Calculations on O substituting for P (site 3 of 3) in In4P2AsSb [Pmm2] (1 in 8) with hybrid DFT (HSE06) (remark: doubtful: it includes the strain energy of another functional's geometry) yield a substitutional energy of -0.48 eV.
With DFT-PBEsol, we obtain for Zn substituting for Al (9-fold site) in LaIrAl6 [P4/mmm] (1 in 24) a density of states within about 0.4 eV of the Fermi energy of 0.340 states/eV per atom.